Within PBE+D3(BJ), a sheet of InSbTe3 in R3m (1 layer) is found to have a mean distance to the nearest neighbour of 2.967 Å, a height between the outermost atoms of 7.123 Å and a lattice constant a of 4.237 Å.
V substituting for Ta in TaW2MoN4 in P-3m1 (1 in 4) was studied in rVV10 (remark: doubtful: it includes the strain energy of another functional's geometry), where its substitution energy equals -0.39 eV.